| Compound | Space group | System | Theory | Result |
|---|---|---|---|---|
| orthorhombic CuY₂KS₄ | Cmcm, No. 63 | - | r2SCAN+rVV10 | closest approach in energy of the next band to the lowest conduction band in the vicinity of the CBM 0.00 eV; lightest principal electron mass 0.33 m₀; largest principal value of the conduction-band effective mass tensor 2.81 m₀; energy separation between the CBM and the opposite-spin conduction band edge 0.00 eV; energy separation to the next conduction band at the CBM 0.16 eV; closest approach in energy of the top valence band to the next lower band around the VBM 0.10 eV |
| trigonal Zn₁₈Mg₁₇PbSe₁₈S₁₈ | P3m1, No. 156 | - | HSEsol | magnetization M 0.0 Bohr magnetons per atom |
| BiMn7O12 | Im-3 | - | r2SCAN | shear modulus 72 GPa; elastic modulus 194 GPa |
| hexagonal CrTiC₂ | P6₃/mmc, No. 194 | (101̄0)-oriented surface | r2SCAN | surface formation energy 2.1 J m-2 |
| Sn4(CO3)Br6·H2O | P21/m | - | r2SCAN+rVV10 | magnetization M 0.0 Bohr magnetons per atom |
| Hg3ZnS4 | I-42m | - | the study of doping limits (r2SCAN+rVV10, against HSE06's band edges) | E_CBM − E_pin for n-type doping -0.57 eV; p-type Fermi-level pinning energy above the valence-band maximum 0.08 eV |
| KGe2N3 | Cmc21 | - | r2SCAN+rVV10 | mass density 4.83 g cm⁻³; energy above the convex hull of competing phases -91 meV/atom; crystal binding energy relative to isolated atoms 4.24 eV/atom |
| triclinic Ca₃GeSi₂O₉ | P1̄, No. 2 | - | HSE06 | theoretical Eg 6.3 eV |